Calculated properties

Task: estimate the r²SCAN50 result for KBi2NbO6 (C2/m).
Answer: calculated energy gap 6.80 eV

Task: estimate the r²SCAN result for InLaO3 (Pnma) (on the lattice of LaMnO3).
Answer: mean nearest-neighbour (NN) spacing 2.095 Å and ⟨d⟩ from the In site to its 6 NNs 2.054 Å

Task: estimate the HSE result for HgCdSi2P4 (I-4) (on the lattice of MgHgSi2P4).
Answer: calculated min. direct gap 1.895 eV and hole eff. mass (directional harmonic avg.) 0.282 m0

Q: What does LDA give for K2Mg2SbBi (P4mm) (remark: doubtful)?
A: The hole eff. mass (directional harmonic avg.) is 0.460 m0.

Task: estimate the MACE-MPA-0 (machine-learned potential) result for ZnPd3Dy2Si4 (P-4m2) (remark: without LO-TO splitting).
Answer: maximum zone-center phonon frequency (no LO-TO splitting) 341 cm-1

Q: What does GGA-PBEsol give for In2Si2O7 (Fd-3m) (+1.8% shear strain between [001] and [110])?
A: The calculated min. direct gap is 2.415 eV.

Q: What does rev-vdW-DF2 give for H2Cd2O3 (P-3m1)?
A: The G_H is 17.54 GPa, the modulus of elasticity (Hill average) is 47.54 GPa, the elastic stiffness coefficient c11 is 115.7 GPa, the elastic stiffness coefficient c12 is 55.77 GPa and the elastic stiffness coefficient c13 is 23.95 GPa.

Q: What does PBEsol+SOC give for Pt4FeMn3 (P4/mmm) (remark: not the ground state)?
A: The net magnetization is 2.04 Bohr magnetons per atom.

Task: estimate the GGA-PBEsol result for Al4Hf2Y (I4/mmm) (+0.8% biaxial strain in the (001) plane).
Answer: density of electronic states g(E) within roughly 0.2 eV on either side of the Fermi level 0.837 states/eV per atom, energy relative to the unstrained structure 1.559 meV atom⁻¹ and avg. in-plane stress (+ = tension) 1.561 GPa

Q: What does MS2 give for AuCuCs2I6 (I4/mmm) (remark: doubtful: it includes the strain energy of another functional's geometry)?
A: The E_form is -0.86 eV/atom.

Task: estimate the GGA-PBEsol result for NbNaF3 (Imma) (remark: doubtful: the cells may be in different spin or electronic states, so their differences needn't come from the stated change).
Answer: mass per unit volume 4.650 g cm⁻³, mean nearest-neighbour (NN) spacing 2.115 Å, unit-cell edge length a 4.946 Å, lattice constant b 9.407 Å, length of lattice vector c 5.307 Å and ⟨d⟩ from the Nb site to its 6 NNs 2.190 Å

Task: estimate the HSE result for C12H12Br12 (P-1).
Answer: calculated energy gap 4.33 eV

Q: What does PET-OMat-S+D3(BJ) (machine-learned potential) give for Cd3Hg2ZnTe6 (P3m1) (+2.4% biaxial strain in the (0001) plane)?
A: The energy relative to the unstrained structure is 8.147 meV atom⁻¹ and the avg. in-plane stress (+ = tension) is 1.606 GPa.

Task: estimate the B3LYP result for MoS3 (Pnma) (+2.4% biaxial strain in the (001) plane, other dimensions held).
Answer: calculated energy gap 1.96 eV

Task: estimate the r²SCAN result for NiSr3N3 (Cmcm).
Answer: net magnetization 0.00 Bohr magnetons per atom

Q: What does r²SCAN give for Zr5Si4 (R-3m) (+1.5% biaxial strain in the (0001) plane)?
A: The density of electronic states g(E) within roughly 0.2 eV on either side of the Fermi level is 0.342 states/eV per atom and the avg. in-plane stress (+ = tension) is 1.548 GPa.